Computed values

## gas-phase reaction AlEt3 → AlHEt2 + C2H4
PBE0-D3(BJ) results
magnitude of the transition state's imaginary frequency: 614 cm-1
C-H distance in the transition state (breaking bond): 1.760 Å
Al-C distance in the transition state (breaking bond): 2.155 Å
Al-H distance in the transition state (forming bond): 1.671 Å

## rutile TiO2 with 1 Sr for Ti and 2 interstitial H in 16 formula units, lowest arrangement found, stress-free, space group P1
DFT (PBEsol) results
remark: not checked against measurements; the rutile cell can't hold a distortion that may lower it
lowest zone-center optical phonon (50-atom cell, no LO-TO splitting): 59 cm-1
highest zone-center optical phonon (50-atom cell, no LO-TO splitting): 3235 cm-1

## SiC [P6<sub>3</sub>mc], C-site B at the C-core 90° partial (Shockley type, basal plane), 4H polytype, Burgers vector 1/3⟨1-100⟩, line along ⟨11-20⟩, glide plane (0001), core structure: glide set, with the single-period reconstruction, one defect per 12.3 Å of line
r2SCAN meta-GGA results
remark: not checked against measurements
transition level above the bulk valence band (0/-1, at the core): 1.10 eV
transition level above the bulk valence band (0/-1, in the bulk): 0.35 eV

## dissociative electron capture by gaseous MnO<sub>2</sub>Cl to give MnOCl + O⁻
ωB97M-V//ωB97X-D3(BJ) results
remark: not checked against measurements; unsure, as CCSD(T) disagrees; a ground state's spin is unsure; spin-contaminated
thermochemical threshold energy at 0 K: 1.64 eV